Simulation summary

tetragonal CaLa2YIr in P4/mmm, no. 123, Ir-193 Mossbauer data | r2SCAN meta-GGA | electric quadrupole splitting at the iridium nucleus: -4.00 mm/s | main component V_zz of the EFG tensor at Ir: -26.0 ×10²¹ V/m² | EFG asymmetry parameter η at the Ir site: 0.00
hexagonal CeAuSn in P63/mmc, no. 194, Au-197 Mossbauer data | r2SCAN meta-GGA | electric quadrupole splitting at the gold nucleus: 3.60 mm/s | main component V_zz of the EFG tensor at Au: 34.0 ×10²¹ V/m² | EFG asymmetry parameter η at the Au site: 0.00
rhombohedral Mn2AuC in R-3m, no. 166, Au-197 Mossbauer data | r2SCAN meta-GGA | electric quadrupole splitting at the gold nucleus: -1.50 mm/s | main component V_zz of the EFG tensor at Au: -14.1 ×10²¹ V/m² | EFG asymmetry parameter η at the Au site: 0.00
tetragonal Au2PdGa in P4/mmm, no. 123, Au-197 Mossbauer data | r2SCAN meta-GGA | electric quadrupole splitting at the gold nucleus: -1.62 mm/s | main component V_zz of the EFG tensor at Au: -15.3 ×10²¹ V/m² | EFG asymmetry parameter η at the Au site: 0.05
tetragonal Sr2Au2In in P4/mbm, no. 127, Au-197 Mossbauer data | r2SCAN meta-GGA | electric quadrupole splitting at the gold nucleus: 2.85 mm/s | main component V_zz of the EFG tensor at Au: 26.3 ×10²¹ V/m² | EFG asymmetry parameter η at the Au site: 0.38
tetragonal La3AuIn2 in P4/mmm, no. 123, Au-197 Mossbauer data | r2SCAN meta-GGA | electric quadrupole splitting at the gold nucleus: 0.53 mm/s | main component V_zz of the EFG tensor at Au: 4.97 ×10²¹ V/m² | EFG asymmetry parameter η at the Au site: 0.00
monoclinic AuSc6Se3S2 in C2/m, no. 12, Au-197 Mossbauer data | r2SCAN meta-GGA | electric quadrupole splitting at the gold nucleus: 0.43 mm/s | main component V_zz of the EFG tensor at Au: 3.89 ×10²¹ V/m² | EFG asymmetry parameter η at the Au site: 0.45
orthorhombic ScIrZn2 in Pmmn, no. 59, Ir-193 Mossbauer data | r2SCAN meta-GGA | electric quadrupole splitting at the iridium nucleus: 2.10 mm/s | main component V_zz of the EFG tensor at Ir: 13.5 ×10²¹ V/m² | EFG asymmetry parameter η at the Ir site: 0.21
MgTiIr4Zn2 in P4/mmm, 193Ir Mössbauer spectrum | r2SCAN meta-GGA | electric quadrupole splitting at the iridium nucleus: -0.38 mm/s | main component V_zz of the EFG tensor at Ir: -2.44 ×10²¹ V/m² | EFG asymmetry parameter η at the Ir site: 0.32
UAuSb2 in P4/nmm, 197Au Mössbauer spectrum | r2SCAN meta-GGA | electric quadrupole splitting at the gold nucleus: -0.50 mm/s | main component V_zz of the EFG tensor at Au: -4.65 ×10²¹ V/m² | EFG asymmetry parameter η at the Au site: 0.26
orthorhombic Ni3AuN in Cmmm, no. 65, Au-197 Mossbauer data | r2SCAN meta-GGA | electric quadrupole splitting at the gold nucleus: 0.09 mm/s | main component V_zz of the EFG tensor at Au: 0.84 ×10²¹ V/m² | EFG asymmetry parameter η at the Au site: 0.22
CuAg14Au in Amm2, 197Au Mössbauer spectrum | r2SCAN meta-GGA | electric quadrupole splitting at the gold nucleus: -0.11 mm/s